Computed values

At the a model fitted to full electron-phonon transport (PBEsol, on bands fitted to HSE06's, with spin-orbit coupling) level, Mg$_2$Al$_2$Se$_4$S [P-3m1] shows a highest direction-averaged hole power factor (PF), modeled by a fit to full matrix elements of 2.2 μW/(cm K²).

According to a model fitted to full electron-phonon transport (PBEsol, on bands fitted to HSE06's, with spin-orbit coupling), BeTe [P63mc] has a highest direction-averaged hole power factor (PF), modeled by a fit to full matrix elements of 20 μW/(cm K²).

According to a model fitted to full electron-phonon transport (PBEsol, on bands fitted to HSE06's, with spin-orbit coupling), Ba$_2$AuBi [Fm-3m] (carriers: holes) has a highest direction-averaged hole power factor (PF), modeled by a fit to full matrix elements of 37 μW/(cm K²).

At the a model fitted to full electron-phonon transport (PBEsol, on bands fitted to HSE06's, with spin-orbit coupling) level, zinc-blende aluminum antimonide (carriers: holes) shows a highest direction-averaged hole power factor (PF), modeled by a fit to full matrix elements of 24 μW/(cm K²).

According to a model fitted to full electron-phonon transport (PBEsol, on bands fitted to HSE06's), LuHSe [P-6m2] (carriers: holes) has a highest direction-averaged hole power factor (PF), modeled by a fit to full matrix elements of 8.5 μW/(cm K²).

At the a model fitted to full electron-phonon transport (PBEsol, on bands fitted to HSE06's) level, CsMgH$_3$ [R-3m] (carriers: holes) shows a highest direction-averaged hole power factor (PF), modeled by a fit to full matrix elements of 14 μW/(cm K²).

At the a model fitted to full electron-phonon transport (PBEsol, on bands fitted to HSE06's, with spin-orbit coupling) level, NaLiAl2Te4 [I-4] (carriers: holes) shows a highest direction-averaged hole power factor (PF), modeled by a fit to full matrix elements of 4.1 μW/(cm K²).

According to a model fitted to full electron-phonon transport (PBEsol, on bands fitted to HSE06's), LiH [P63/mmc] (carriers: holes) has a highest direction-averaged hole power factor (PF), modeled by a fit to full matrix elements of 27 μW/(cm K²).

At the a model fitted to full electron-phonon transport (PBEsol, on bands fitted to HSE06's, with spin-orbit coupling) level, Rb$_2$PtSe$_2$ [Immm] (carriers: holes) shows a highest direction-averaged hole power factor (PF), modeled by a fit to full matrix elements of 6.4 μW/(cm K²).

At the a model fitted to full electron-phonon transport (PBEsol, on bands fitted to HSE06's, with spin-orbit coupling) level, KLiTe [P4/nmm] (carriers: holes) shows a highest direction-averaged hole power factor (PF), modeled by a fit to full matrix elements of 3.1 μW/(cm K²).

According to a model fitted to full electron-phonon transport (PBEsol, on bands fitted to HSE06's, with spin-orbit coupling), LaHSe [P6$_3$/mmc] has a highest direction-averaged hole power factor (PF), modeled by a fit to full matrix elements of 9.2 μW/(cm K²).